rev-vdW-DF2//r²SCAN+rVV10 run on AlMe2Cl adsorbed on amorphous SiO2 with 4.1 Si-CH3 per nm², adsorbed without dissociation, 0.69/nm² (remark: not checked against measurements; one small patch, and a learned potential made the glass; counts from the monomer, though the vapour can be largely dimers) finished: adsorption energy, negative when adsorption is favourable = -0.87 eV
HSEsol run on IGZO (P2/m, monoclinic), Si_Ga-O_i, cation-ordered structure, lowest-energy configuration for each charge state (remark: the pair may not be bound; not checked against measurements) finished: double donor level (2+/+) above Ev = 0.27 eV, shift per unit pressure of the (+2/+1) defect level measured from the valence band edge, ET − EV = -29 meV/GPa, pressure coefficient of the energy separation from the (+2/+1) level up to the CBM = 52 meV/GPa
harmonic transition-state theory on r²SCAN+rVV10//rev-vdW-DF2 run on HCl* → Cl* + H* on Si-terminated CoSi2(111) (remark: the same calculation in rev-vdW-DF2 missed its lab check on barriers) finished: log10 k_fwd (s⁻¹) at 200 °C = 10.7, log10 k_fwd (s⁻¹) at 300 °C = 11.0, log10 k_fwd (s⁻¹) at 400 °C = 11.1, log10(k_rev/s⁻¹) at 300 °C, per site at unit coverages = 0.4, base-10 logarithm of the reactive sticking coefficient at 300 °C = -1.3
a collision-limit estimate on ωB97M-V//PBE0-D3(BJ) run on gas-phase reaction ZnClBr → ZnCl + Br (remark: not checked against measurements) finished: log10(k∞,max/s⁻¹) at 200 °C = -24.2, log10(k∞,max/s⁻¹) at 300 °C = -17.1, log10(k∞,max/s⁻¹) at 400 °C = -12.1
PBE0-D3(BJ)//ωB97X-D3(BJ) run on gas-phase dissociative electron attachment e⁻ + Mo(NtBu)2(NMe2) → Mo(NtBu)2 + NMe2⁻ (remark: not checked against measurements; a ground state's spin is unsure) finished: thermochemical reaction threshold ΔE(0 K) = 3.14 eV
HSE06 on r²SCAN geometries run on a-InGaO (In:Ga = 1:1), Ga atom (bonded to 5 O; 3.32 Å from the defect) at an O vacancy (charge 0; the missing O was bonded to 3 In and 1 Ga; nearest metals Ga at 1.8 Å, In at 1.8 Å, In at 2.2 Å, In at 2.5 Å and Ga at 3.3 Å) (remark: such values missed their lab check; a learned potential made the glass) finished: quadrupole interaction constant C_Q of the ⁷¹Ga nucleus = -19.9 MHz
HSE run on Ca and Ti co-doped wurtzite AlN (12.5% and 12.5% of cation sites, respectively), cell and ions relaxed to zero stress, one Al36Ca6Ti6N48 SQS cell, single ferroelectric domain (remark: the same calculation in r2SCAN+rVV10 missed its lab check) finished: piezo coefficient d33 = 9.3 pm/V, piezo coefficient d31 = -3.5 pm/V, piezo coefficient d15 = -2.8 pm/V, effective d33,f of a film clamped by its substrate, along c = 6.24 pm/V
transition-state theory on optB88-vdW//r²SCAN+rVV10 (no better than guessing on published processes) run on TiN(111) having a complete layer of O at the next N positions with H on one O in three, as against amorphous SiO2 with 4.1 OH/nm², initial uptake of tricarbonyl(trimethylenemethane)ruthenium after the inhibitor acetic acid (100 Pa; a full layer wherever it stays), precursor pressure at the surface 10 Pa (remark: r2SCAN+rVV10 missed its lab check on sticking probabilities; first steps on ideal surfaces, not a film's selectivity; one patch of a glass that a learned potential made; the limits are for a further step that takes 1 s or no time; the reference surface relaxed to a lower form; the slab has a lower form; this approach missed its lab check on selectivity; uptake on SiO2 may be too high; uptake on oxidised TiN is rough) finished: lower limit of log10 of the uptake rate on oxidized TiN over that on SiO2 at 150 °C = 4.1, upper estimate of the log10 relative uptake rate, surface-oxidized TiN versus SiO2, at 150 °C = 5.7
CCSD(T)//PBE0-D3(BJ) run on gas-phase reaction SiCl4(NCMe) → SiCl4 + MeCN, NCMe: acetonitrile (remark: not checked against measurements; a ligand is only loosely held) finished: BDE at 298 K = 6.3 kJ/mol
r²SCAN on HSE06 geometries run on 4H-SiC (P63mc), vacancy of Si next to interstitial H, 4H polytype, charge 0, spin 3/2, on the hexagonal site of Si, about C3v symmetry, nucleus: Si with 4 C at 1.88 to 1.89 Å, 4.61 Å from the atom with the most spin, mean of 3 alike (remark: a state with opposed spins is lower; not HSE06's ground state) finished: net spin within the atom's Voronoi cell = 0.007 electrons
transition-state theory on ωB97M-V//r²SCAN+rVV10 run on a-HfO2 with a surface OH coverage of 6.7 per nm², reaction Hf(NEtMe)4 → HfC12H32N4(H)* (in which the surface's O-H bond parts, with what it took from the surface in brackets; Hf(NEtMe)4 = tetrakis(ethylmethylamido)hafnium) at a full inhibitor layer of butylphosphonic acid (bound by BuPO3H2 + OH* → PC4H10O3* + H2O; 3.3 per nm²), less one molecule per cell,, 1.19 nm² slab cell, gas phase at 10 Pa (remark: not checked against measurements; from a constrained structure, not a true saddle; one patch of a glass that a learned potential made; with estimated vibrations) finished: log10 of the first-order rate constant for reaction of the adsorbed species, in s⁻¹, at 250 °C = 10.3, decadic logarithm of the reverse reaction rate constant, k in s⁻¹, at 250 °C = 6.8, lg(rf / s⁻¹) per site, reverse reaction excluded, T = 250 °C = 4.1
ωB97M-V//ωB97X-D3(BJ) run on the gas-phase dissociative ionization e⁻ + MoCl3(OiPr) → MoCl3⁺ + OiPr + 2 e⁻ (remark: not checked against measurements) finished: thermochemical reaction threshold ΔE(0 K) = 12.45 eV
CCSD(T)//ωB97X-D3(BJ) run on the gas-phase dissociative ionization e⁻ + AlCl2(PH3) → AlCl2⁺ + PH3 + 2 e⁻ (remark: not checked against measurements) finished: thermochemical reaction threshold ΔE(0 K) = 8.34 eV
RPBE//rev-vdW-DF2 run on RuO2(ads) on C-precovered Ru(0001) with an C areal density of 3.9 × 10^14 cm⁻², cell cross-section 1.02 nm^2 (remark: the same calculation in rev-vdW-DF2 missed its lab check on clean surfaces; the search may have missed a lower arrangement of the layer) finished: surface binding energy of the adsorbate, Eb (negative if bound) = -3.50 eV, weakening of adsorption relative to the clean surface (positive if weaker) = 0.04 eV
HSE06-D3(BJ)//r²SCAN+rVV10 run on fluorinated α-Al2O3 (0001) surface with an F coverage of 15.3 nm⁻², reaction Al* + 3 F* + NMe3(g) → Al vacancy + AlF3(NMe3)(g) at a top Al atom (originally bonded to 3 O and 3 F), 1.37 nm^2 surface supercell (remark: not checked against measurements) finished: net reaction energy per atom removed = 2.60 eV
rev-vdW-DF2 run on CH3NCH adsorbate on the Hf/N-terminated HfN(100) facet (remark: the program warned about an electronic state) finished: minimum bond length from adsorbed-species carbon to surface hafnium = 2.34 Å, minimum bond length from adsorbed-species nitrogen to surface hafnium = 2.29 Å, longest carbon-hydrogen bond length in the adsorbate = 1.12 Å, longest carbon-nitrogen bond length in the adsorbate = 1.46 Å
ωB97M-V/SMD//B3LYP-D4 run on the second intermediate in the aqueous cleavage of the Si-Si bond of Si(SiH3)2(OH)-SiH3 (a cluster model of silicon) by F⁻, 6 further explicit waters, etchant at 1 mol/L, associative path; at this point: with the bond broken and a new group on the center finished: IAO charge on the central Si atom = 1.10 e, IAO charge q(Si) of the leaving atom = -0.18 e, Si-F Wiberg bond order (new bond) = 0.59
ωB97M-V//ωB97X-D3(BJ) run on the gas-phase ion-pair formation e⁻ + OEt → C2H5⁺ + O⁻ + e⁻, parent molecule: ethoxyl radical (remark: not checked against measurements; a structure keeps a stray imaginary mode) finished: thermochemical reaction threshold ΔE(0 K) = 10.55 eV
r²SCAN run on amorphous In-Ga-Zn oxide (In:Ga:Zn = 2:3:1), In atom (bonded to 5 O; 3.41 Å from the defect) at interstitial H (charge +1; as a hydroxyl; nearest metals Ga at 2.4 Å, Zn at 2.8 Å, In at 2.8 Å, In at 3.4 Å and In at 3.5 Å) (remark: such values missed their lab check, which had only other elements; a learned potential made the glass) finished: indium-115 quadrupolar coupling C_Q = -293 MHz, ηQ = 0.58
r²SCAN-D4//ωB97X-D3(BJ) run on gaseous SiF3(NCO), name: trifluoro(isocyanato)silane (remark: not checked against measurements) finished: vertical IP = 12.16 eV, adiabatic ionization potential = 11.70 eV, AEA = 0.32 eV, vertical detachment energy of the anion = 2.16 eV
r²SCAN+rVV10 run on Sr on the Hf sublattice paired with a missing O atom at the 180° ferroelectric domain wall on (010) in polar orthorhombic (Pca2₁) Hf0.5Zr0.5O2, with the tetragonal pattern reversed and the polar layers in register, which is locally Pbca, cations ordered in planes that alternate along c, charge 0, defect at (0, 0, 0) and (0.25, -0.25, 0.25) of the non-polar parent's cell, 3-fold O site, one defect per 53 Å² of wall finished: d_min(Sr) at the lowest-energy domain-wall site = 2.25 Å, QB(Sr), lowest-energy site at the wall = 1.57 e, shortest Sr bond length in the preferred domain = 2.24 Å, Bader charge on Sr in the energetically favoured domain = 1.57 e
ωB97M-V/SMD//B3LYP-D4 run on second transition state in the aqueous cleavage of the Si-N bond of SiH-NH at a corner of the cage Si4(NH)6, whose other corners bear H (a cluster model of silicon nitride) by OH⁻, 3 further explicit waters, etchant at 1 mol/L, associative path; at this point: Si-N breaks and H transfer finished: WBI(Si–N_leaving) = 0.45, IAO charge on the central Si atom = 1.46 e, IAO charge q(N) of the leaving atom = -1.07 e
r²SCAN+rVV10 run on PH3 adsorbed at the bare (0001) face of β-Si3N4, adsorbed without dissociation, 0.67/nm² (remark: not checked against measurements; the surface is metastable, as it has a lower form; at best metastable, as a reacted form is lower in r2SCAN+rVV10) finished: adsorption energy, negative when adsorption is favourable = -1.86 eV
LAK + Boltzmann transport with a constant mean free path run on barium-I, at the r2SCAN equilibrium geometry (remark: the same calculation in r2SCAN missed its lab check; the structure isn't fully relaxed) finished: 1/(e·abs(mean RH)) at 295 K = 1.09 ×10²² cm⁻³, Hall mobility at 295 K normalized to a 1 nm mean free path = 2.30 cm²/(V s)
r²SCAN run on interstitial H in non-crystalline Ga-Zn oxide of metal ratio Ga:Zn = 5:1, model 2 (174 atoms/cell), Fermi level at EC, reservoir ½H2 (remark: a learned potential made the glass; the activation energy is too high, to judge by measurements) finished: formation energy of the most stable site plus percolation barrier for migration, charge +1 = 0.65 eV
r²SCAN run on atomic hydrogen on the aluminum-terminated (110) facet of the CuAl2 θ phase (one adatom per cell), cut with its top layer 1.35 Å above the next (Al) layer, termination variant 1, 163 Å² surface cell (remark: not checked against measurements) finished: fraction of reflected electrons with conserved in-plane wavevector = 0.93, share of reflected electrons that change band = 0.19
HSE run on rutile SnO2 (P42/mnm), Er on Sn's site, with the pure elements as reservoirs (remark: a lower state may be missing; the guest's 4f shell is frozen; not checked against measurements) finished: defect formation energy at mid-gap = -2.78 eV, favoured charge state with the Fermi energy at the middle of the band gap = -1 e, defect formation energy at the valence band maximum (q = +1) = -1.96 eV, defect formation energy at the valence band maximum (q = 0) = -1.85 eV, defect formation energy at the valence band maximum (q = -1) = -1.35 eV
r²SCAN ΔSCF on r²SCAN+rVV10 geometries run on gaseous 2,2,6,6-tetramethyl-3,5-heptanedione (enol) (Hthd), C atom (bonded to 4 C; C-C 1.53 to 1.54 Å), isolated-molecule calculation finished: C 1s CEBE (vs. vacuum, calibrated to one measured line) = 290.72 eV, C 1s XPS peak shift in binding energy, referenced to C with 4 bonded H neighbours in CH4 vapour = -0.12 eV, C 1s initial-state shift vs. C bound to 4 H in CH4(g) = 1.23 eV, final-state relaxation contribution to the C 1s chemical shift from carbon bonded to 4 hydrogen atoms in the free CH4 molecule = -1.35 eV
r²SCAN+rVV10 run on tetragonal (P42/nmc) Hf0.5Zr0.5O2 co-doped with Y on 12.5% and Ti on 6.25% of the cation sites, with compensating vacancies on 3.12% of the O sites, stress-free, Hf13Zr13Y4Ti2O62 SQS supercell, one configuration (remark: the tetragonal cell is distorted, and is tetragonal only on average) finished: mass per unit volume = 7.629 g/cm^3, effective frequency of the polar lattice vibrations = 238 cm-1
rev-vdW-DF2 run on BBB* on Mo(110) (remark: this method missed its lab check) finished: formation energy relative to BH3(g) and H2(g) = -3.90 eV
HSE06 ΔSCF run on m-phase HfO2(001) on an amorphous SiO2 layer, Hf atom (bonded to 6 O at 2.03 to 2.25 Å and 1 H at 2.04 Å; bonded to the added H; 1.0 Å into the monoclinic HfO2 from the interface) at an O vacancy with added 2 H (charge 0; 0.3 Å into the amorphous SiO2 from the interface) in a stack (remark: atoms' shifts narrowly missed their lab check; one small model of the interface; atoms move off their sites; the frozen core made Hf's shifts 21% too large in test molecules) finished: Hf 4f CLS vs. the same atom with the defect absent = -0.38 eV
PBEsol on rescaled r²SCAN geometries (VASP) run on germanium (Fd-3m, cubic), P_Ge at the (111) CTB, charge 0, carrier retained (heavily doped case), bulk site taken as zero (remark: not checked against measurements) finished: relative energy of the site with local hexagonal stacking at a distance of 1.2 Å from the middle of the fault = -0.029 eV, relative energy of the site with local cubic stacking at a distance of 2.1 Å from the middle of the fault = -0.029 eV